| Formula | System | Method | Nearest-neighbour Au–F distance, charge state +2 [Å] | Nearest-neighbour Au–F distance, charge state 0 [Å] |
|---|---|---|---|---|
| rhombohedral AlF₃ | Au interstitial defect | DFT (r2SCAN) | 2.09 | 2.39 |